Computed values

According to r²SCAN, Cu2HgGeSe3Te (Cm) has a density of states N(E) averaged over approximately EF ± 0.4 eV of 0.125 states/eV per atom.